compound & space group & theory & remark & single-crystal elastic constant C11 [GPa] & single-crystal elastic constant C12 [GPa] & single-crystal elastic constant C13 [GPa] & single-crystal elastic constant C33 [GPa] & single-crystal elastic constant C44 [GPa] \\
\hline
tetragonal CaF$_{4}$Mg & P4/mmm & GGA-PBEsol & doubtful: the cell is unstable against strain in DFT & 147.9 & 95.07 & 45.62 & 217.2 & -37.80 \\